| formula | space group | method | result |
|---|---|---|---|
| β-manganese sulfide | F-43m, cubic | r2SCAN+rVV10 | magnetic moment 0.0 μ_B/atom |
| orthorhombic B<sub>2</sub>Re<sub>5</sub>V | Amm2, orthorhombic | r2SCAN meta-GGA | calculated band gap 0.0 eV |
| Cd2OS | Pmn21 | HSE06 hybrid DFT | magnetic moment 0.0 μ_B/atom |
| orthorhombic AgCsI<sub>4</sub>Mg | I222, orthorhombic | r2SCAN+rVV10 | magnetic moment 0.0 μ_B/atom |